Formula & Symmetry & Functional & Result \\
\hline
SnCsBO$_{3}$ & No. 198 & r2SCAN & ⟨V$_{Bader}$⟩(Cs) 39.9 Å3; ⟨V$_{Bader}$⟩(Sn) 28.5 Å3; ⟨V$_{Bader}$⟩(B) 1.7 Å3; ⟨V$_{Bader}$⟩(O) 18.2 Å3 \\
Mn$_{2}$LaSr$_{3}$O$_{8}$ & No. 38 & r2SCAN+U & bulk elastic modulus 141 GPa \\
Mo$_{4}$Sc$_{2}$Si$_{5}$ & No. 72 & r2SCAN & V/N 15.2 Å3/atom \\
TcAgLiCl$_{6}$ & No. 163 & r2SCAN & magnetic moment 0.00 μ_B/atom \\
CuTiHf & No. 107 & r2SCAN & σ$_{abs}$/V for a small spherical nanoparticle in water at λ = 400–700 nm 13 μm²/μm³; σ$_{abs}$/V for a small spherical nanoparticle in water at λ = 700–1350 nm 4.6 μm²/μm³ \\
Sn$_{3}$CuNi$_{4}$La$_{2}$ & No. 115 & r2SCAN & ⟨V$_{Bader}$⟩(La) 22.1 Å3; ⟨V$_{Bader}$⟩(Ni) 16.5 Å3; ⟨V$_{Bader}$⟩(Cu) 16.1 Å3; ⟨V$_{Bader}$⟩(Sn) 22.6 Å3 \\
MgAgAuGa & F-43m & r2SCAN & σ$_{abs}$/V for a small spherical nanoparticle in water at λ = 400–700 nm 10 μm²/μm³; σ$_{abs}$/V for a small spherical nanoparticle in water at λ = 700–1350 nm 5.6 μm²/μm³ \\
AlZn$_{3}$Ca$_{3}$ & No. 63 & r2SCAN & electric field gradient (EFG) V$_{zz}$ at aluminum nuclei 1.35 ×10²¹ V/m²; asymmetry parameter of the electric field gradient at Al 0.64; magnitude of the Al quadrupole coupling constant 4.79 MHz; highest ν$_{NQR}$(Al) 1.34 MHz \\
Zn$_{2}$K$_{2}$RbF$_{7}$ & No. 139 & r2SCAN & energy above the ground-state hull 3 meV per atom; E$_{coh}$ per atom 3.81 eV/atom; ρ 4.02 g/cm³ \\
AgLaSe$_{2}$ & No. 166 & r2SCAN+rVV10 & conduction-band effective mass parallel to the ab plane 1.1 m_e; electron effective mass along [001] 1.0 m_e \\
PtAgSr$_{2}$O$_{6}$ & No. 14 & r2SCAN & Ag local moment 0.51 μB; Pt local moment 0.55 μB \\
In4SnS7 & Pc & r2SCAN+rVV10 & V/N 27.6 Å3/atom \\
La$_{3}$Ba$_{2}$Si$_{7}$ & No. 189 & r2SCAN & NN Si–Si separation 2.44 Å; distance between the nearest lanthanum and silicon atoms 3.14 Å; distance between the nearest barium and silicon atoms 3.49 Å \\
WNaF$_{5}$ & No. 15 & r2SCAN+U & energy above the ground-state hull 2 meV per atom; ρ 4.65 g/cm³ \\
Ti$_{7}$Cl$_{16}$ & No. 14 & r2SCAN+U & single-crystal elastic constant C46 -1.7 GPa \\
RhMgAsO$_{6}$ & No. 163 & r2SCAN & AFM ordering temperature (T$_{N}$) 382 K; magnetic transition temperature (MFA) 626 K; Weiss constant θ 593 K; bandwidth of the spin-wave dispersion 241 meV; highest magnon speed 14 km s⁻¹; minimum spin-wave velocity 2.9 km s⁻¹ \\
Sn$_{4}$In$_{5}$Mg & No. 123 & r2SCAN & intensity reflection coefficient at 450 nm 87 %; intensity reflection coefficient at 550 nm 84 %; intensity reflection coefficient at 633 nm 86 %; intensity reflection coefficient at 650 nm 86 % \\
TaSb$_{3}$O$_{8}$ & No. 7 & r2SCAN & theoretical E$_{g}$ (direct) 3.10 eV; theoretical band-gap energy (incl. SOC) 2.79 eV \\
Zn$_{2}$NaRb$_{2}$F$_{7}$ & No. 139 & r2SCAN & distance between the nearest zinc and fluorine atoms 1.98 Å; distance between the nearest sodium and fluorine atoms 2.78 Å; distance between the nearest rubidium and fluorine atoms 2.85 Å \\
α-RuP4 & P21/c & r2SCAN+SOC & VB spin splitting 0.00 meV; linear spin-splitting coefficient for holes 0.00 eV Å; conduction-band spin splitting 0.00 meV; spin-splitting parameter α of the conduction band 0.00 eV Å \\
CuMg$_2$TeO$_6$ & P1 & HSE06 & size of the largest magnetic moment inside any copper atomic sphere 0.77 μB \\
CuPdSbSe3 & P212121 & r2SCAN & theoretical min. direct gap (incl. SOC) 0.50 eV \\
NiYbC$_{2}$ & No. 38 & r2SCAN & ⟨ε$_{2}$^inter⟩ (800–2500 nm) 8.8 \\
Pd$_{2}$LaBaSb$_{2}$ & No. 164 & r2SCAN+rVV10 & density of states at the Fermi level 0.27 per eV per atom \\